Calculated properties

crystal  space group  system  functional  remark  A$_{iso}$(⁶⁹Ga) [MHz]  dipolar hyperfine coupling T(⁶⁹Ga) (A∥ = A$_{iso}$ + 2T) [MHz]
α-GaN  -  Ta$_{Ga}$ defect, charge +1, spin 1/2, about Cs symmetry, nucleus: Ga with 4 N at 1.94 to 1.98 Å, 3.28 Å from the atom with the most spin, mean of 2 alike  DD-PBE0 on HSE06 geometries  rough, as it's sensitive to the k-mesh; the isotropic part lacks core polarization  36.3  2.26
beta-Ga2O3  C2/m  Ca on Ga's site next to a vacancy of O, charge +3, spin 1, on the Ga site with 4 O at a mean 1.84 Å and the O site with 3 Ga at a mean 1.91 Å, about C1 symmetry, nucleus: Ga with 4 O at 1.81 to 1.91 Å, 1.91 Å from the atom with the most spin, mean of 2 alike  HSE06  the isotropic part lacks core polarization  -37.1  -0.57